DFT results

| formula | symmetry | system | functional | remark | result |
|---|---|---|---|---|---|
| PbSiS2Se2 | C2, monoclinic | - | HSE06 | - | ΔE_f -0.3 eV/atom |
| Cd2I3Cl3 | C2, monoclinic | +3% (001) biaxial strain | PBEsol | - | lowest q = 0 optical phonon frequency ν_opt (minus sign if imaginary) 20.66 1/cm; relative permittivity ε_r (electronic contribution, averaged over directions) 3.212; mean long-wavelength refractive index 1.792 |
| YAu2Al | Fm-3m | on the lattice of ZrAu2Al | WC | - | DOS near E_F (about ±0.2 eV) 0.405 states/eV per atom; average Fermi velocity 7.928 10⁵ m/s |
| Ca2SnS3 | C2/c, monoclinic | lattice fixed to that of Sr2SnS3 | r2SCAN | - | relative permittivity ε_r (electronic contribution, averaged over directions) 6.162; mean long-wavelength refractive index 2.482 |
| CaNiGeSi2 | I4mm, tetragonal | - | PBEsol | - | bulk elastic modulus 100 GPa |
| SiSn | Pmma, orthorhombic | +1.2% (001) biaxial strain | vdW-DF-C09 | - | atomic volume 28 Å^3/atom |
| BaLaRuO4 | I4mm, tetragonal | - | MGGAC | - | magnetization M 0.1 μB/atom |
| Rh2Ni2Mg3In | Fmmm, orthorhombic | under biaxial strain of +3% in the (100) plane, other dimensions fixed | r²SCAN+rVV10 | - | calculated band-gap energy 0.0 eV |
| TiNb2N3 | Cm, monoclinic | - | PET-OMAD-S (machine-learned potential) | - | bulk elastic modulus 285 GPa |
| Zn2Sn2P3Sb | C2, monoclinic | - | HSE06 | - | ΔE_f -0.2 eV/atom |
| Nb3IrRu2 | P4/mmm, tetragonal | - | MS0 | - | atomic volume 16 Å^3/atom |
| La2Zr2O5S2 | I4/mmm, tetragonal | under 6 GPa | PBEsol | - | lowest q = 0 optical phonon frequency ν_opt (minus sign if imaginary) 52.07 1/cm |
| LiRuSb2O6 | R3 | on the lattice of LiRuBi2O6 | SevenNet-l3i5 (machine-learned potential) | - | lowest q = 0 optical phonon frequency ν_opt (minus sign if imaginary) 51.39 1/cm |
| GaPTe2 | R-3m, rhombohedral | - | LDA | - | calculated band-gap energy 0.0 eV |
| Ag4RhNi | I422, tetragonal | - | HSE12s | - | atomic volume 17 Å^3/atom |
| MgZr3N | Pmmm, orthorhombic | -1.2% (100) biaxial strain | PBEsol | without LO-TO splitting | highest optical phonon frequency at Γ 610 1/cm |